Within DFT-HSE06, antifluorite dirubidium sulfide is found to have a calculated least direct gap of 3.30 eV. Within r2SCAN+rVV10, Sr2Cu2CoO2Se2 (I4/mmm) is found to have a largest atomic moment of 2.37 μB, a magnetisation of 0.00 T and a lead of parallel spins over the best other order of -104 meV per magnetic atom. scheelite strontium tungsten oxide (I41/a) was studied in MPB, on r2SCAN with the gap of HSE06, where its shortest wavelength at which a waveguide's dispersion is anomalous equals 604 nm. Within Meep, on r2SCAN with the gap of HSE06, pyrochlore gadolinium ruthenate is found to have a wire-grid extinction ratio at 365 nm of 10.5 dB and a wire-grid transmittance at 365 nm of 78 %. Within Boltzmann equation in r2SCAN, with N's mass set to 28, ZnIn2GeN4 (Pmn21) (temperature: 300, mass of: N, mass: 28.0) is found to have a share of the lattice thermal conductivity that is tunnelling between modes at 300 K by the Boltzmann equation in r2SCAN, with one element's mass changed of 0.52 %, a share of the heat-carrying phonons' scattering that is by four-phonon collisions at 300 K by the Boltzmann equation in r2SCAN, with one element's mass changed of 4.3 %, a free path beyond which half of the heat is carried at 300 K by the Boltzmann equation in r2SCAN, with one element's mass changed of 238.8 nm, a lattice thermal conductivity along a at 300 K by the Boltzmann equation in r2SCAN, with one element's mass changed of 26.30 W/(m K), a lattice thermal conductivity along b at 300 K by the Boltzmann equation in r2SCAN, with one element's mass changed of 25.41 W/(m K) and a lattice thermal conductivity along c at 300 K by the Boltzmann equation in r2SCAN, with one element's mass changed of 29.65 W/(m K). AuTl8 (I4/mmm) was studied in DFT-r2SCAN, where its energy of formation equals 0.02 eV/atom. B2Pt5 (C2/m) was studied in r2SCAN, from the optical spectrum, where its plasma energy of the free electrons equals 6.35 eV. KNa2BaFeTi3Si4O18 (P1) was studied in r2SCAN+U, where its shear modulus equals 50 GPa and its Young's modulus equals 127 GPa. Within Boltzmann equation in r2SCAN+U, AgCrO4 (P-1) (remark: without scattering by spins) is found to have a ratio of the best direction's lattice thermal conductivity to the worst's at 300 K by the Boltzmann equation in r2SCAN+U of 4.26, a lattice thermal conductivity in its worst direction at 300 K by the Boltzmann equation in r2SCAN+U of 0.85 W/(m K) and a mean lattice thermal conductivity in r2SCAN+U at 300 K of 2.36 W/(m K). O4VZn2 (P4122) was studied in harmonic phonons (r2SCAN, with PBEsol+U's Born charges), where its lowest optical phonon at Γ (negative if imaginary) by r2SCAN equals 24 cm⁻¹, its highest phonon at Γ without the LO shift by r2SCAN equals 709 cm⁻¹, its lowest phonon among the waves that double the cell (negative if imaginary) by r2SCAN equals 70 cm⁻¹, its most imaginary phonon (negative, or 0 if there is none) by r2SCAN equals 0 cm⁻¹, its top of the phonon spectrum by r2SCAN equals 711 cm⁻¹ and its mean phonon frequency by r2SCAN equals 338 cm⁻¹. Ba3CrO5 (I4/mcm) was studied in r2SCAN+U, where its shear modulus equals 38 GPa and its Young's modulus equals 99 GPa. AlGaSb2 (P-4m2) was studied in the Wannier-Mott model (on r2SCAN's masses and permittivity) (remark: by the Wannier-Mott model), where its calculated binding energy of the exciton that the optical gap counts equals 0.00 eV.